First-principles data

## Rb2WClI2Br3 (Fmm2)
r²SCAN results
mean distance from I to its nearest neighbour: 2.755 Å

## orthorhombic Cs4Au4I7Br5 (Cmm2, No. 35)
r²SCAN results
mean distance from I to its nearest neighbour: 2.699 Å

## triclinic MoOICl3 (P1, No. 1)
rev-vdW-DF2 results
mean distance from I to its nearest neighbour: 2.693 Å

## K2PtI3Br (Amm2)
PBEsol results
mean distance from I to its nearest neighbour: 2.593 Å